At the r2SCAN+rVV10 level, CdTl2GeTe4 (I-42m) shows an avg. on-site spring constant k of Tl of 21 N/m, an avg. on-site spring constant k of Cd of 69 N/m, an avg. on-site spring constant k of Ge of 152 N/m and an avg. on-site spring constant k of Te of 79 N/m.

According to HSE06 with spin–orbit coupling, mobile holes (h⁺) in CdHg2Te2Se (Cmc2_1) has a maximum S²σ/τ at 300 K for abs(S) ≥ 100 μV/K of 4.4 ×10¹⁰ W/(m K² s).